First-principles data

- Y6SbTe3Se2 (space group #12): r2SCAN+rVV10 total DOS at the Fermi energy calculated with SOC 0.43 per eV per atom
- SnBiTe2 (space group #63): r2SCAN+rVV10 total DOS at the Fermi energy calculated with SOC 0.37 per eV per atom